When a neutral Ga-on-Pt antisite in SrPt3Ga2 [P6/mmm] (36-atom cell, from the pure elements) is calculated with r²SCAN+SOC (remark: doubtful: it includes the strain energy of another functional's geometry), the formation energy E_f is 1.51 eV.

When V_N (q = 0) in Sr6AuN [#12] (32-atom supercell, elemental reference states) is calculated with r2SCAN, the formation energy E_f is 1.75 eV.

When V_Cr (q = 0) in CrAl2 [#63] (Cr-rich case, periodic cell with 48 atoms) is calculated with PET-OMat-S (machine-learned potential) (remark: doubtful: it relaxed to a cell whose proportions differ from the given one's by over 8%), the formation energy E_f is 1.15 eV.

When V_Ti (q = 0) in Cu4TiTe4 [#121] (36-atom supercell, elemental reference states) is calculated with r2SCAN, the formation energy E_f is 3.19 eV.

We ran r²SCAN+D3(BJ) on Ga_Al (q = 0) (next to 2 As and 2 P) in GaAl4P2As3 [#119] (50-atom supercell, elemental reference states) (remark: doubtful: it includes the strain energy of another functional's geometry) and found that its formation energy E_f is 0.38 eV.

When N_i (q = 0) in Mg3La4Ag [#123] (32-atom supercell, elemental reference states) is calculated with LDA (remark: doubtful: it includes the strain energy of another functional's geometry), the formation energy E_f is -2.77 eV.

We ran r²SCAN+SOC on Y_In (q = 0) (next to 6 Rh) in Y2Rh3PdIn2 [#156] (32-atom supercell, elemental reference states) and found that its formation energy E_f is -0.31 eV.

We ran PBEsol on Cr_Al (q = 0) (next to 11 Al and 1 Cr) in CrAl8 [#139] (Cr-rich case, periodic cell with 27 atoms) (remark: doubtful) and found that its formation energy E_f is -0.41 eV.

When V_As (q = 0) (site 4 of 5) in In4Ga2PAs5 [#25] (24-atom supercell, elemental reference states) is calculated with LDA (remark: doubtful: it includes the strain energy of another functional's geometry), the formation energy E_f is 2.33 eV.

When V_La (q = 0) in La2PdZnO6 [#148] (30-atom supercell, elemental reference states) is calculated with HSE06, the formation energy E_f is 13.17 eV.

When a neutral As vacancy (next to 3 Al and 1 In) in InGaAlAs3 [P3m1] (24-atom cell, from the pure elements) is calculated with r2SCAN, the formation energy E_f is 3.81 eV.

We ran BEEF-vdW on Sn_i (q = 0) in Cu6SnO8 [#225] (30-atom supercell, elemental reference states) (remark: doubtful: it includes the strain energy of another functional's geometry) and found that its formation energy E_f is 1.21 eV.

We ran r2SCAN on V_O (q = 0) (site 3 of 3) in Ba2LaTi2O7 [#139] (24-atom supercell, elemental reference states) (remark: doubtful: it includes the strain energy of another functional's geometry) and found that its formation energy E_f is 6.29 eV.

We ran SevenNet-0+D3(BJ) (machine-learned potential) on Ag_S (q = 0) (5-fold site) in Ag3Bi3ZrS8 [#166] (30-atom supercell, elemental reference states) and found that its formation energy E_f is 2.04 eV.

We ran optB88-vdW on a neutral La interstitial in LaPtSb [P63mc] (24-atom cell, from the pure elements) (remark: doubtful: it includes the strain energy of another functional's geometry) and found that its formation energy E_f is 3.30 eV.

When V_S (q = 0) (site 2 of 8) in MgHg4Zn3S8 [#156] (48-atom supercell, elemental reference states) is calculated with r²SCAN+rVV10, the formation energy E_f is 2.79 eV.